DFT results

crystal & symmetry & theory & atomic volume [A^3/atom] \\
\hline
PdPtTiY & F$\bar{4}$3m, #216 & MACE-MPA-0 (machine-learned potential) & 19 \\